Calculated properties

compound	symmetry	system	method	remark	result
nitrogen substituting for oxygen in amorphous gallium zinc oxide with Ga:Zn = 1:1	-	-	HISS	a learned potential made the glass; not checked against measurements, and a related check on crystals missed; a single hole may be bound too weakly	standard deviation over sites of the effective correlation energy U 0.48 eV
Ru	P6_3/mmc, #194	ordered alloy with Zr substituting for 1 of 16 Ru atoms, neutral Ru15Zr supercell, space group P-6m2, uniaxial tension along [0001], all other stress components relaxed	DFT-r2SCAN	run without spin, though a magnetic state lies lower at the highest stress	true tensile stress (at 1% tensile strain) 4.86 GPa; true tensile stress (at 2.5% tensile strain) 11.6 GPa; true tensile stress (at 5% tensile strain) 21.3 GPa; true tensile stress (at 7.5% tensile strain) 28.7 GPa; true tensile stress (at 8.8% tensile strain) 31.2 GPa; true tensile stress (at 10% tensile strain) 32.9 GPa
alpha-As2Te3	-	Ca substitutional on As (Ca_As), Wyckoff letter i, multiplicity 4, bonded to 3 Te, mean bond length 2.67 Å	DFT-HSE06	-	distance from the Ca atom to its nearest neighbour, Te (charge +1) 3.14 Å; displacement of the Ca atom from the lattice site (charge +1) 0.66 Å; distance from the Ca atom to its nearest neighbour, Te (charge -1) 3.09 Å; displacement of the Ca atom from the lattice site (charge -1) 0.82 Å
NbC	Fm-3m	Cr migration by the vacancy mechanism, on Nb's site, paired with a vacancy of Nb	DFT-r2SCAN	-	Bader charge of Cr (at the transition state) 1.26 e; magnetic moment of Cr (at the transition state) 1.84 μB; relaxation volume (at the transition state) 1.1 Å³; shortest Cr-C distance (at the transition state) 2.01 Å; shortest Cr-Nb distance (at the transition state) 2.61 Å
amorphous Ga-Zn oxide (Ga:Zn = 2:1)	-	O atom (bonded to 2 Ga and 1 Zn; 3.72 Å from the defect) at an O vacancy holding two H (charge 0; as two H on metals; the missing O was bonded to 2 Ga and 2 Zn; nearest metals Zn at 1.7 Å, Ga at 2.0 Å, Ga at 2.2 Å, Zn at 2.4 Å and Zn at 3.5 Å)	DFT-r2SCAN	such values missed their lab check; a learned potential made the glass	quadrupole coupling C_Q of ¹⁷O 6.56 MHz; field-gradient asymmetry η 0.71
amorphous In-Zn oxide (In:Zn = 1:5)	-	Zn atom (bonded to 4 O; to 5 O without the defect; 2.40 Å from the defect) at an O vacancy (charge +2; the missing O was bonded to 2 In and 2 Zn; nearest metals Zn at 2.3 Å, Zn at 2.4 Å, In at 2.4 Å, In at 2.7 Å and Zn at 2.9 Å)	LAK on r2SCAN geometries	such values missed their lab check; a learned potential made the glass	quadrupole coupling C_Q of ⁶⁷Zn 18.6 MHz
amorphous InGaZnO4 with 6.9 OH per nm²	-	reaction OH* + MeOH → OMe* + H2O (surface group's replacement), 1.16 nm² cell	rev-vdW-DF2//r2SCAN+rVV10	not checked against measurements; one patch of a glass that a learned potential made	adsorption energy before reaction (negative if bound) -0.89 eV; reaction energy (from the separated reactants to the separated products) 0.07 eV; reaction energy (from the separated reactants to the separated products, at the best site found) -0.05 eV; reaction energy (from the separated reactants to the adsorbed products, before desorption) -0.63 eV; desorption energy of the gaseous product 0.69 eV
sphalerite (ZnS)	-	Ge substitutional on Zn (Ge_Zn), N↑ − N↓ equivalent to 1 μB at q = +1 and 0 μB at q = 0	r2SCAN + one-dimensional multiphonon theory with HSE06 coupling	from an extrapolated curve; other routes probably dominate; such values missed their lab check badly, and real capture can be far faster	direct multiphonon capture cross-section at 300 K (electron capture at charge +1) 2.8e-17 cm²
a free-standing (010) film of 6 cation layers cut from polar orthorhombic (Pca21) Hf0.5Zr0.5O2	-	polar axis c, Hf and Zr in alternate planes, 2×1 cell, bare, doped with 2 Gd for Hf and 1 O vacancy per 53 Å² cell, dopants in the outermost cation layer	LDA on r2SCAN+rVV10 geometries	the same calculation in r2SCAN+rVV10 missed its lab check; the doped film is only metastable with the dopants in the middle; includes a rearrangement of a face with the dopants in the middle	segregation energy from the film's middle (negative if favorable) -0.057 eV per Gd
4H-SiC	P63mc	Be on C's site, 4H polytype, charge +3, spin 1/2, on the quasi-cubic site of C, about C1 symmetry, nucleus: C with 1 Be at 1.83 Å and 4 Si at 1.89 to 1.95 Å, 4.94 Å from the atom with the most spin	r2SCAN on HSE06 geometries	-	net spin on the atom (in its Voronoi cell) 0.069 electrons
a regular Si-O bond near the interface of HfO2/SiO2 on Si(110)	-	1.0 Å into the amorphous SiO2 from interface 1, the upper (110) face of Si against SiO2, total charge 0, reaction: among the atoms of Si-O + H2, a step that breaks H-H and forms O-H and Si-H	RPBE	one path at one site in one model; may include a change elsewhere in the stack; the reactants have a lower arrangement; not checked against measurements	energy of the initial state relative to the neutral site alone and H2 in the gas 1.26 eV
Al on Hf's site near the interface of amorphous HfO2 on amorphous SiO2	-	0.2 Å into the amorphous HfO2 from interface 2, at a site bonded to 7 O	DFT-r2SCAN	one site in one model; shallow levels aren't counted	stable charge across the gap of amorphous HfO2 -1 e
interstitial H near the interface of SiO2 on relaxed Si0.75Ge0.25(001)	-	0.2 Å into the Si0.75Ge0.25 from interface 1, bonded to 2 Si at charge +1, bonded to 1 Si at charge -1	DFT-r2SCAN	one site in one model; shallow levels aren't counted; its depth differs with its charge	stable charge with the Fermi level at the VBM of Si0.75Ge0.25 1 e; stable charge with the Fermi level at the CBM of Si0.75Ge0.25 -1 e
sinoite (Si2N2O)	-	Cr substitutional on Si (Cr_Si), N↑ − N↓ equivalent to 1 μB at q = +1 and 2 μB at q = 0	DFT-HSE06	-	transition level above valence band (+1/0) 0.77 eV; transition level below conduction band (+1/0) 5.82 eV
W	Im-3m, #229	ordered alloy with Pt substituting for 1 of 16 W atoms, charge-neutral W15Pt cell with Pm-3m symmetry	DFT-r2SCAN	good to about 1 Å³	volume change per Pt atom (from the pure host) -0.1 Å³
clean GaN(10-10)	-	ordered monolayer of the phosphonic acid C12H24F3O3P (R-PO(OH)2 → RPO3H* + H*, R = 12,12,12-trifluorododecyl, H* on a surface anion), areal density 4.06 nm⁻², 2-molecule supercell	rev-vdW-DF2	this kind of calculation missed its lab check; such tilts were far too large; protons moved, so the layer isn't quite the equation's product	mean tilt of the tails from the surface normal 43 degrees